Simulation summary

Task: estimate the vdW-DF3-opt1 result for a Ge_{Si} center (3-fold site) in monoclinic RuCa2Si2 (C2/m, #12) (1 in 12) (remark: doubtful: it includes the strain energy of another functional's geometry).
Answer: substitution energy 0.15 eV

Task: estimate the rev-vdW-DF2 result for a Pb_{In} center (site 2 of 2) in monoclinic SnIn2Ni6Sb (P2, #3) (1 in 6) (remark: doubtful: it includes the strain energy of another functional's geometry).
Answer: substitution energy 0.65 eV

Q: What does r²SCAN+rVV10 give for C substituting for N (next to 3 Mg and 3 Mo) in MgZnMo2N4 (P-3m1) (1 in 16)?
A: The substitution energy is 2.74 eV.

Task: estimate the PBEsol result for Ga substituting for Sn (6-fold site) in CaSn2O4 (Imma) (1 in 8).
Answer: substitution energy 0.14 eV

Q: What does HSE06 give for a Be_{Si} center in eulytine (Bi4Si3O12) (1 in 6) (remark: doubtful: it includes the strain energy of another functional's geometry)?
A: The substitution energy is 6.93 eV.

Task: estimate the r2SCAN result for a Mn_{Ni} center in cubic ZnCuNiZr (F-43m, #216) (1 in 8).
Answer: substitution energy 1.04 eV

Task: estimate the PET-MAD-S 1.6 (machine-learned potential) result for a Cu_{Mo} center in trigonal MoP (P3m1, #156) (1 in 18).
Answer: substitution energy 2.12 eV

Task: estimate the PBEsol result for a Sb_{As} center (next to 6 Os and 3 Zr) in trigonal OsZrAs (P31m, #157) (1 in 9).
Answer: substitution energy 1.12 eV

Q: What does optB88-vdW give for a Si_{Ga} center in rhombohedral GaZnAu6Ba2 (R-3m, #166) (1 in 4) (remark: doubtful: it includes the strain energy of another functional's geometry)?
A: The substitution energy is -0.02 eV.

Q: What does r2SCAN give for a Te_{P} center (3-fold site) in trigonal Zn2Ag2Sr3P4 (P-3m1, #164) (1 in 12)?
A: The substitution energy is 0.58 eV.

Task: estimate the LDA result for a W_{Zr} center in WC-type ZrTe (1 in 18) (remark: doubtful: it includes the strain energy of another functional's geometry).
Answer: substitution energy 4.09 eV

Task: estimate the SevenNet-l3i5 (machine-learned potential) result for N substituting for O (next to 1 Nb and 2 Ru) in RuNbO4 (P-421m) (1 in 16).
Answer: substitution energy 2.78 eV

Task: estimate the HSE06 result for a B_{C} center (next to 6 Nb) in triclinic Nb5TiC2N4 (P1, #1) (1 in 8) (remark: doubtful: it includes the strain energy of another functional's geometry).
Answer: substitution energy 0.16 eV

Q: What does GAM give for an As_{N} center in tetragonal NiSrSiN (P4/nmm, #129) (1 in 8) (remark: doubtful: it includes the strain energy of another functional's geometry)?
A: The substitution energy is 1.61 eV.

Q: What does LDA give for a S_{O} center (4-fold site) in monoclinic ThLi2Rb2O4 (C2/m, #12) (1 in 16) (remark: doubtful: it includes the strain energy of another functional's geometry)?
A: The substitution energy is 2.53 eV.

Task: estimate the r2SCAN result for a Sb_{Ta} center (site 1 of 2) in 4Hb-TaS2 (1 in 12) (remark: doubtful: it includes the strain energy of another functional's geometry).
Answer: substitution energy 4.25 eV